Q: What does r2SCAN give for CuAuIn2 (Amm2)?
A: The electronic DOS at the Fermi energy is 0.31 per eV per atom.

Q: What does r2SCAN+rVV10 give for TiSeS (P2/m, No. 10)?
A: The electronic DOS at the Fermi energy is 0.097 per eV per atom.

Task: estimate the r2SCAN+rVV10 result for Y3Te4 (I4/mmm, No. 139).
Answer: electronic DOS at the Fermi energy 0.29 per eV per atom

Task: estimate the r2SCAN result for Y3Mg3Pd2Al (P-62m, No. 189).
Answer: minimum Mg–Al interatomic distance 2.79 angstrom, minimum Mg–Pd interatomic distance 2.86 angstrom and minimum Y–Pd interatomic distance 3.06 angstrom

Task: estimate the r2SCAN+rVV10 result for UIBr2 (Cmcm, No. 63).
Answer: hole effective mass along [100] 0.71 m0 and hole effective mass along the c axis 19 m0

Q: What does r2SCAN+U shifted to the HSE06 gap give for Cr2VO5 (I41/amd)?
A: The index of refraction at 589 nm for light polarized perpendicular to the c-axis is 2.59 and the n (E ∥ c, λ = 589 nm) is 2.23.

Task: estimate the r2SCAN result for Cs3SnF7 (P4/mbm).
Answer: electron band mass 0.68 m0

Q: What does r2SCAN give for Ti3NiIr2GaAl2 (Amm2, No. 38)?
A: The E_form is -0.84 eV/atom.

Q: What does r2SCAN give for Au3GaAl2 (P2_1/m, No. 11)?
A: The elastic stiffness constant C44 is 35.9 GPa, the elastic stiffness constant C55 is 51.5 GPa, the elastic stiffness constant C66 is 72.2 GPa, the elastic stiffness constant C15 is 8.6 GPa, the elastic stiffness constant C25 is -0.6 GPa and the elastic stiffness constant C35 is 13.3 GPa.

Q: What does r2SCAN+U+rVV10 give for K4NiBr6 (R-3c, No. 167)?
A: The V/N is 30.8 Å³/atom.

Q: What does r2SCAN give for CdAsP (I212121)?
A: The electron band mass is 0.27 m0.

Task: estimate the r2SCAN+rVV10 result for C5H3AgN6 (P2_1/c, No. 14).
Answer: EFG tensor eigenvalue V_zz for Ag 12.2 ×10²¹ V/m² and η_Q(Ag) 0.59